[optB88-vdW] Ti3W3Al2C4 (space group P-3m1), biaxial ε∥ = -0.75%, (10-10) plane: density of states within about 0.4 eV of the Fermi level = 0.353 states/eV per atom